compound  symmetry  method  ionization potential (IP) [eV]
Pb₂K₂Se₃(20-1) surface  C2/c, no. 15  r²SCAN+rVV10  4.5